* diberyllium carbide [Fm3̄m]: GW (G₀W₀@PBE) calculated smallest valence-to-conduction band gap at the same k-point 5.285 eV
* GeHf₂N₄ [Pm]: PBEsol calculated smallest valence-to-conduction band gap at the same k-point 1.469 eV
* hexagonal diamond Si [P63/mmc], -1% uniaxial strain along [1-100]: PBE0 calculated smallest valence-to-conduction band gap at the same k-point 2.494 eV; vs experiment: unstrained Si (Fd-3m): smallest direct gap 3.4 eV (298 K, at Γ)
* CdI2-type magnesium diiodide, biaxial ε_∥ = +1.6%, (0001) plane: optB88-vdW calculated smallest valence-to-conduction band gap at the same k-point 3.372 eV
* SnSSe, sheet: LDA calculated smallest valence-to-conduction band gap at the same k-point 1.036 eV
* NaSbSSe [R3m]: HSE06@PBE calculated smallest valence-to-conduction band gap at the same k-point 1.669 eV
* MoSSe [P6̄m2], biaxial ε_∥ = +1%, (0001) plane: GFN1-xTB (tight binding) (remark: doubtful: it relaxed to a cell whose proportions differ from the given one's by over 8%) calculated smallest valence-to-conduction band gap at the same k-point 0.482 eV
* boron orthophosphate [P3₂21], pressurized to 15 GPa: PBE0 calculated smallest valence-to-conduction band gap at the same k-point 10.86 eV
* akimotoite (magnesium metasilicate) [R3̄], biaxial ε_∥ = -3%, (0001) plane: GW (G₀W₀@PBEsol) calculated smallest valence-to-conduction band gap at the same k-point 9.028 eV; vs experiment: unstrained MgSiO3 (enstatite, Pbca): band gap 8.8 eV (300 K, normal-incidence specular reflectance)
* Sb₂Se₂Te [R3̄m], biaxial ε_∥ = +1%, (0001) plane: HSE06 calculated smallest valence-to-conduction band gap at the same k-point 0.381 eV
* cubic RbPbBr3 [Pm-3m]: r2SCAN calculated smallest valence-to-conduction band gap at the same k-point 2.024 eV
* LiAgTa₂O₆ [R3], biaxial ε_∥ = -0.5%, (0001) plane: HSE06@PBE calculated smallest valence-to-conduction band gap at the same k-point 4.161 eV